DFT results

DFT-r2SCAN run on As3 La8 Se5 (R-3m) finished: lattice constant a = 8.685 angstrom, cell length c = 21.30 angstrom
DFT-PBEsol run on CaRh3O4 (Pm-3n), neutral Ca-on-Rh antisite, 32-atom cell finished: density of states within about 0.4 eV of the Fermi energy = 0.784 states/eV per atom
DFT-r2SCAN run on Ge2 Ni1 Zr2 (C2/m), Co atom occupying a Ni lattice site (CoNi), sublattice concentration 1/6 finished: substitution energy = 0.42 eV
BEEF-vdW run on Al1 As5 Ga6 Sb2 (R3m), Cd atom occupying an Al lattice site (CdAl), sublattice concentration 1/4 (remark: doubtful: the moment doesn't fit the electron count, so bands are partly filled on this k-mesh) finished: net μ_spin per cell = 0.631 μB, max. atomic spin moment ms = 0.070 μB
DFT-PBEsol run on Ir1 Mo1 Rh1 W1 (Pmmm) finished: density of states within about 0.4 eV of the Fermi energy = 0.564 states/eV per atom
DFT-PBEsol run on Hf2 Mg3 N6 Ta1(100) slab (C2/m), slab thickness = 13.3 Å finished: work function φ = 2.44 eV
r2SCAN+SOC run on Po1 Y1 (Fm-3m), neutral antisite Y on the Po sublattice (YPo), 32 atoms per supercell finished: density of states within about 0.4 eV of the Fermi energy = 0.714 states/eV per atom
mBEEF run on Al1 Ga3 N3 P1 (P3m1), neutral Ga vacancy (VGa) (site 4 of 6), pure-element reservoirs, 48-atom supercell (remark: doubtful: it includes the strain energy of another functional's geometry) finished: formation enthalpy = 5.75 eV
DFT-PBEsol run on Hf4 N3 O2 (Cm) finished: density of states within about 0.4 eV of the Fermi energy = 0.219 states/eV per atom, ΔE_mix vs. I4/m Hf₄O₅ and I4/m Hf₄N₅ = -136.4 meV per atom
B3PW91 run on SrCaU2O8 (P2/m), neutral O vacancy (site 3 of 4), 24-atom cell finished: net μ_spin per cell = 2 μB, max. atomic spin moment ms = 1.036 μB
r2SCAN+D3(BJ) run on Al1 H6 I1 O4 (C2/c), Ge atom occupying an Al lattice site (GeAl), sublattice concentration 1/4 finished: substitution energy = 6.45 eV
DFT-r2SCAN run on Ca2Pt4GaSi3 (P-4m2), neutral Si vacancy (4-fold site), 40-atom cell, from the pure elements finished: formation enthalpy = 1.37 eV